Computed values

Task: estimate the DD-PBE0 on HSE06 geometries result for an arsenic–nitrogen defect pair (As_Si–Nᵢ) in Si-I (charge +1, spin 1/2, about C1 symmetry, nucleus: Si with 1 N at 1.74 Å, 2 Si at 2.33 to 2.46 Å and 1 As at 2.40 Å, 2.98 Å from the atom with the most spin) (remark: this charge is never the stable one; the isotropic part lacks core polarization).
Answer: A_iso(²⁹Si) -82.0 MHz and silicon-29 dipolar hyperfine coupling constant (A∥ − A_iso)/2 -1.07 MHz

Task: estimate the ωB97X-D3(BJ) result for the reactant complex of the gas-phase oxidative addition Ru(Me-amd)2(CO) + H2O → RuH(Me-amd)2(OH)(CO) (singlet; Me-amd: N,N'-dimethylacetamidinate).
Answer: S − ΣS(free reactants) at 298 K, 1 bar -174.6 J/(mol K) and Hirshfeld partial charge summed over the first reactant's atoms -0.09 e

Task: estimate the RPBE//r²SCAN+rVV10 result for the reaction Mo(cht)(CO)3 → C10H7MoO3* + H* (by C-H scission; Mo(cht)(CO)3 = tricarbonyl(cycloheptatriene)molybdenum) on clean Cu(111) (lateral cell area: 0.88 nm²) (remark: r2SCAN+rVV10 missed its lab check on barriers; crowded by its periodic images).
Answer: saddle-point energy relative to the isolated reactants 2.36 eV

Q: What does r²SCAN-D4//ωB97X-D3(BJ) give for the gas-phase ion-pair formation e⁻ + Hf(NH2)2 → Hf(NH2)⁺ + NH2⁻ + e⁻ (remark: not checked against measurements; the spin-orbit correction may lower a closed shell slightly too much)?
A: The 0 K thermochemical threshold energy is 9.85 eV.